We ran DFT-PBEsol on the hexagonal La$_2$Cu$_3$Si (10$\bar{1}$0) surface in P6$_3$/mmc (14.3 Å film) and found that its work function φ is 2.49 eV.